## bare (-111) surface of monoclinic HfO2, N atom (in C9H24HfN3; bonded to 2 C and Hf, and to Hf of the surface; one of 2 alike) of the adsorbed product of the step Hf(NEtMe)4 → Hf(NEtMe)3* + NEtMe*, surface concentration Γ = 0.76 nm⁻²
r2SCAN+rVV10 results
remark: the product may have lower forms
minimum bond distance r_min(N–C): 1.47 angstrom
maximum N–C bond length: 1.48 angstrom
interatomic distance between bonded N and Hf atoms: 2.19 angstrom
N(adsorbate)-Hf(surface) bond distance: 2.35 angstrom
height relative to the topmost heavy atom of the surface before adsorption: 1.3 angstrom

## gas-phase reaction cyclo[C(CHCH2)CHCHCHCHCH] → cyclo[C(CCH2)CHCHCHCHCH] + H
ωB97M-V//PBE0-D3(BJ) results
ΔH_r(T = 298 K): 426.3 kJ/mol

## cyclo[CH(SiH)CHCHCHCH]* → cyclo[CH(Si)CHCHCHCH]* + H* on CsCl-type RuSi(110) with mixed Ru/Si termination
r2SCAN+rVV10//rev-vdW-DF2 results
remark: the same calculation in rev-vdW-DF2 missed its lab check
intrinsic activation energy of the surface step, from the adsorbed reactant: 0.77 eV

## bare α-Al2O3(0001), ordered monolayer of the sulfonic acid C12H26O3S (R-SO3H → RSO3* + H*, R = dodecyl, H* on a surface anion), 5.11 molecules per nm², 1 per cell
rev-vdW-DF2 results
remark: this kind of calculation missed its lab check; such tilts were far too large
chain tilt angle from the surface normal: 32 °

## a-InGaZnO4 cooled at a rate of 270 × 10¹² K/s, In atom (bonded to 6 O at 2.12 to 2.33 Å), quenched, defect-free, sample ID 5
r2SCAN meta-GGA results
remark: such values missed their lab check, which had only other elements; a learned potential made the glass
¹¹⁵In nuclear quadrupole coupling constant (C_Q): -199 MHz
η_Q: 0.30

## Langmuir–Hinshelwood step SiF* + H* → HF* + Si* on Ni/Si-terminated NiSi(111)
RPBE//rev-vdW-DF2 results
remark: not checked against measurements
surface reaction energy ΔE, each adsorbate in its own cell: 1.65 eV

## SiH4 adsorbed on Ge(111)-(1×1)-H with monolayer H termination of the top Ge atoms, 0.80 intact molecules per nm²
r2SCAN+rVV10 results
closest nonbonded contact between adsorbate Si and surface H: 3.00 angstrom
largest adsorption-induced change in Si-H bond length: 0.002 angstrom

## Co on S's site in free-standing monolayer 2H-MoS2
HSE06 hybrid DFT results
remark: such sites, shapes and spins missed their lab check
net spin polarization N_↑ − N_↓ in the +1 charge state: 2 Bohr magnetons
Co–Mo bond length to the nearest neighbor (q = +1): 2.63 angstrom
Bader charge of the Co atom in charge state +1: 0.37 e
Co–Mo bond length to the nearest neighbor (q = 0): 2.56 angstrom
Bader charge of the Co atom in charge state 0: 0.36 e
net spin polarization N_↑ − N_↓ in the -1 charge state: 4 Bohr magnetons

## reaction (Cp)* → cyclo[CCHCHCHCH]* + H* on Si-terminated IrSi(011) (axes b < a < c)
RPBE//rev-vdW-DF2 results
remark: not checked against measurements
surface reaction energy ΔE, each adsorbate in its own cell: 0.39 eV

## bare (110)-oriented molybdenum surface, ordered monolayer of the sulfonic acid C4H10O3S (R-SO3H → RSO3* + ½ H2, R = butyl), molecular coverage 3.58 nm⁻², 1 per periodic cell
BEEF-vdW on rev-vdW-DF2 geometries results
remark: not checked against measurements
per-molecule reaction energy ΔE_r (from the uncoated surface and gaseous reactant, ΔE_r < 0 favorable): -2.33 eV
substrate work function before coating: 4.79 eV

## grain boundary diffusion of Ge along the Σ7 (321)[-111] symmetric tilt boundary in fcc Al
r2SCAN meta-GGA results
remark: this method missed its lab check
migration energy of the Ge–vacancy pair on Al sites along [-111]: 0.58 eV
migration energy of the Ge–vacancy pair on Al sites along [1-45]: 0.58 eV
migration energy of the Ge interstitial or interstitialcy along [-111]: 0.88 eV
migration energy of the Ge interstitial or interstitialcy along [1-45]: 0.88 eV

## substitutional N on the O site in amorphous Ga-Zn-O (Ga:Zn = 1:5), O site, original bond lengths 1.87 Å (Ga) and 2.02, 2.03, 2.12 Å (Zn)
HSE06 (relaxed in HSE06) results
remark: a learned potential made the glass; not checked against measurements, and a related check on crystals missed; the RPA puts such levels lower in energy; one site in one model
(+1/−1) transition level below the conduction band: 1.20 eV

## one Cs atom on free-standing monolayer h-BN with a single B vacancy, where it lands, in a periodic sheet of 71 atoms
HSE06+rVV10 on r2SCAN+rVV10 geometries results
HOMO energy relative to the vacuum level on the atom's side: -5.35 eV
LUMO energy referenced to vacuum at the atom-bearing face: -2.47 eV

## amorphous phase of In-Ga-Zn-O with 2:1:1 cation stoichiometry, O atom (of a hydroxyl; neighbours Zn at 2.01 Å (which has 4 O), In at 2.22 Å (6 O), In at 2.37 Å (7 O); H at 0.967 Å; 0.97 Å from the defect) at interstitial H (charge +1; as a hydroxyl; nearest metals Zn at 2.3 Å, In at 2.6 Å, In at 2.7 Å, In at 2.9 Å and In at 2.9 Å)
r2SCAN with a full core hole results
remark: such values missed their lab check; a learned potential made the glass
change in oxygen K-edge X-ray absorption onset energy from that of the same atom without the defect: 1.71 eV
O K-edge absorption centroid shift relative to the same atom without the defect: 0.95 eV

## an adlayer of atomic N on Al/Rh-terminated RhAl(110), 1.01 nm² cell
rev-vdW-DF2 results
remark: the surface itself rearranges
φ (coverage 11.9 nm⁻²): 4.63 eV
average net Bader charge on each adsorbate at 11.9 nm^-2: -1.69 e

## bare Cu(111) versus amorphous SiO2 with 4.1 OH per nm², initial uptake of trichloro(cyclopentadienyl)hafnium after the inhibitor bis(dimethylamino)dimethylsilane (100 Pa; a full layer wherever it stays), precursor at 10 Pa
transition-state theory on r2SCAN+rVV10 (no better than guessing on published processes) results
remark: this method missed its lab check on sticking probabilities; first steps on ideal surfaces, not a film's selectivity; one patch of a glass that a learned potential made; the limits are for a further step that takes 1 s or no time; the slab has a lower form; this approach missed its lab check on selectivity; uptake on SiO2 may be too high
lower bound on the orders of magnitude by which uptake is faster on Cu(111) than on SiO2 at 150 °C: 7.0
lower bound on the orders of magnitude by which uptake is faster on Cu(111) than on SiO2 at 250 °C: 3.6
lower bound on the orders of magnitude by which uptake is faster on Cu(111) than on SiO2 at 350 °C: 1.2
upper limit of log10 of the uptake rate on Cu(111) over that on SiO2 at 150 °C: 9.9
upper limit of log10 of the uptake rate on Cu(111) over that on SiO2 at 250 °C: 9.3
upper limit of log10 of the uptake rate on Cu(111) over that on SiO2 at 350 °C: 8.8